1. ScRhP in P6<sub>3</sub>/mmc, No. 194: r²SCAN crystal density 5.98 g cm⁻³, energy relative to competing phases 173 meV per atom, atomisation energy per atom 5.50 eV per atom, total density of states (TDOS) at E<sub>F</sub> 0.69 per eV per atom
2. TiVRe<sub>2</sub> in Fm-3m, No. 225: r²SCAN crystal density 13.66 g cm⁻³, energy relative to competing phases 11 meV per atom, atomisation energy per atom 6.56 eV per atom, total density of states (TDOS) at E<sub>F</sub> 0.50 per eV per atom
3. 1T-Lu<sub>2</sub>CCl<sub>2</sub> in P-3m1, No. 164: r2SCAN+D4 crystal density 7.05 g cm⁻³, energy relative to competing phases -51 meV per atom
4. BaCa<sub>2</sub>Ti<sub>2</sub>H<sub>14</sub> in I4/mmm, No. 139: r²SCAN crystal density 2.96 g cm⁻³, energy relative to competing phases -93 meV per atom, atomisation energy per atom 3.12 eV per atom
5. YCuIn in P-62m, No. 189: r²SCAN crystal density 7.07 g cm⁻³, energy relative to competing phases -37 meV per atom, atomisation energy per atom 3.97 eV per atom, total density of states (TDOS) at E<sub>F</sub> 0.37 per eV per atom
6. Ti<sub>3</sub>Ga<sub>5</sub> in Pmmm, No. 47: r²SCAN crystal density 6.61 g cm⁻³, energy relative to competing phases 19 meV per atom, atomisation energy per atom 4.01 eV per atom, total density of states (TDOS) at E<sub>F</sub> 0.45 per eV per atom
7. Ni2SbTe2 in P63/mmc: r²SCAN crystal density 7.55 g cm⁻³, atomisation energy per atom 3.55 eV per atom, total density of states (TDOS) at E<sub>F</sub> 0.44 per eV per atom
8. calcite LuBO<sub>3</sub>: r²SCAN crystal density 6.89 g cm⁻³, energy relative to competing phases 13 meV per atom, atomisation energy per atom 7.13 eV per atom; vs lab value: LuBO3 (phase not stated): density = 6.9 g/cm³
9. RhBe<sub>3</sub> in I4/mmm, No. 139: r²SCAN crystal density 5.69 g cm⁻³, energy relative to competing phases 52 meV per atom, atomisation energy per atom 4.65 eV per atom, total density of states (TDOS) at E<sub>F</sub> 0.30 per eV per atom
10. BaCrTe2 in Pmmn: r2SCAN+rVV10 crystal density 5.58 g cm⁻³, energy relative to competing phases 80 meV per atom, atomisation energy per atom 3.92 eV per atom, total density of states (TDOS) at E<sub>F</sub> 0.28 per eV per atom
11. RaHBr in P-6m2, No. 187: r²SCAN crystal density 5.88 g cm⁻³, energy relative to competing phases 81 meV per atom, atomisation energy per atom 3.23 eV per atom
12. BiBr<sub>3</sub> in R-3, No. 148: r2SCAN+rVV10 crystal density 5.29 g cm⁻³, energy relative to competing phases -309 meV per atom, atomisation energy per atom 2.54 eV per atom; vs lab value: BiBr3 (P21/c): density = 5720 kg/m³ (298 K), cohesive energy = 1.96 eV per atom (heats of formation)
13. Li4CuCl5 in P63mc: r2SCAN+rVV10 crystal density 2.26 g cm⁻³, energy relative to competing phases 30 meV per atom, atomisation energy per atom 3.51 eV per atom
14. Tl<sub>2</sub>PdSe<sub>2</sub> in Cmcm, No. 63: r2SCAN+rVV10 crystal density 8.45 g cm⁻³, atomisation energy per atom 3.31 eV per atom
15. CuBe<sub>3</sub>BS<sub>5</sub> in C222<sub>1</sub>, No. 20: r²SCAN crystal density 3.04 g cm⁻³, energy relative to competing phases 13 meV per atom, atomisation energy per atom 4.52 eV per atom
16. Ca<sub>3</sub>Ga<sub>2</sub>Si<sub>3</sub>O<sub>12</sub> garnet: r²SCAN crystal density 4.14 g cm⁻³, energy relative to competing phases -17 meV per atom, atomisation energy per atom 6.00 eV per atom
17. CaPtSn in F-43m, No. 216: GGA-PBE crystal density 7.83 g cm⁻³, energy relative to competing phases 169 meV per atom, atomisation energy per atom 4.28 eV per atom, total density of states (TDOS) at E<sub>F</sub> 0.79 per eV per atom
18. CsLuInF<sub>7</sub> in P4mm, No. 99: r²SCAN crystal density 4.69 g cm⁻³, energy relative to competing phases 66 meV per atom, atomisation energy per atom 4.82 eV per atom
19. Li<sub>2</sub>MnF<sub>4</sub> in I4/mmm, No. 139: r2SCAN+U crystal density 3.20 g cm⁻³
20. LaAuSn in P6<sub>3</sub>mc, No. 186: r²SCAN crystal density 9.54 g cm⁻³, energy relative to competing phases -80 meV per atom, atomisation energy per atom 4.49 eV per atom, total density of states (TDOS) at E<sub>F</sub> 0.11 per eV per atom
21. Ge7Si in P-43m: r2SCAN+rVV10 crystal density 5.01 g cm⁻³, energy relative to competing phases 5 meV per atom, atomisation energy per atom 4.15 eV per atom
22. Li<sub>2</sub>Ge<sub>2</sub>Br<sub>3</sub>Cl<sub>3</sub> in R3, No. 146: r²SCAN crystal density 3.05 g cm⁻³, energy relative to competing phases 43 meV per atom, atomisation energy per atom 3.07 eV per atom
23. Tl<sub>2</sub>MoO<sub>4</sub> in Pna2<sub>1</sub>, No. 33: r2SCAN+rVV10 crystal density 7.12 g cm⁻³, energy relative to competing phases 12 meV per atom, atomisation energy per atom 4.82 eV per atom
24. Ga<sub>2</sub>SnBr<sub>4</sub> in C2/m, No. 12: r2SCAN+rVV10 crystal density 4.66 g cm⁻³, energy relative to competing phases 96 meV per atom, atomisation energy per atom 2.83 eV per atom
25. Ta<sub>2</sub>Si<sub>2</sub>C<sub>3</sub>P<sub>2</sub> in P-3m1, No. 164: r2SCAN+rVV10 crystal density 7.37 g cm⁻³, energy relative to competing phases 295 meV per atom, atomisation energy per atom 6.60 eV per atom, total density of states (TDOS) at E<sub>F</sub> 0.06 per eV per atom
26. LiTaO2 in R3m: r²SCAN crystal density 9.53 g cm⁻³, atomisation energy per atom 6.36 eV per atom
27. Li2IrPt in P-6m2: r²SCAN crystal density 12.42 g cm⁻³
28. LiMgI in Cmcm, No. 63: r2SCAN+rVV10 crystal density 3.21 g cm⁻³, atomisation energy per atom 2.37 eV per atom, total density of states (TDOS) at E<sub>F</sub> 0.208 per eV per atom
29. AgBiTe2 in R-3m: r2SCAN+rVV10 crystal density 8.15 g cm⁻³, energy relative to competing phases 12 meV per atom, atomisation energy per atom 2.84 eV per atom, total density of states (TDOS) at E<sub>F</sub> 0.03 per eV per atom; vs lab value: AgBiTe2 (room-temperature phase, hexagonal): density = 8.3 g/cm³ (298 K, not thermodynamically stable, X-ray)
30. CsSrAu<sub>2</sub>Sb<sub>2</sub> in P-3m1, No. 164: r2SCAN+rVV10 crystal density 7.36 g cm⁻³, energy relative to competing phases 20 meV per atom, atomisation energy per atom 3.40 eV per atom, total density of states (TDOS) at E<sub>F</sub> 0.23 per eV per atom
31. HfIrGe in Pnma, No. 62: r²SCAN crystal density 14.97 g cm⁻³, energy relative to competing phases -80 meV per atom, atomisation energy per atom 6.71 eV per atom, total density of states (TDOS) at E<sub>F</sub> 0.61 per eV per atom
32. Li<sub>3</sub>Al<sub>4</sub> in P-4m2, No. 115: r²SCAN crystal density 1.74 g cm⁻³, energy relative to competing phases 49 meV per atom, atomisation energy per atom 2.85 eV per atom, total density of states (TDOS) at E<sub>F</sub> 0.22 per eV per atom